First-principles data

DFT (r2SCAN) predicts that hexagonal K-Pd-Hg compound K3Pd8Hg in P6_3/mmc, No. 194 has a density of 8.17 g/cm³, an energy above competing phases of 47 meV/atom, a cohesive energy of 3.06 eV/atom and a states at Fermi level of 0.63 per eV per atom.

DFT (r2SCAN) predicts that trigonal Pt5Cd2AlSi7 (platinum cadmium aluminum silicide) in P3m1, No. 156 has a density of 9.07 g/cm³, an energy above competing phases of 68 meV/atom, a cohesive energy of 4.93 eV/atom and a states at Fermi level of 0.33 per eV per atom.